First-principles data

* [Cd(C4H5O6)(H2O)6]⁺ dissolved in water, capped trigonal prismatic, singlet, ligand bound by 1 carboxyl O, protonated at alcohol O ×2 and carboxyl O; ligand, in any protonation state: L-tartrate: B3LYP-D4/C-PCM with 12 explicit outer waters mean cadmium–carboxyl oxygen bond length 2.397 Å, average Cd–OH₂ bond length 2.410 Å, number of hydrogen bonds donated to outer-sphere water molecules 11, H-bond count with outer waters (solute as acceptor) 5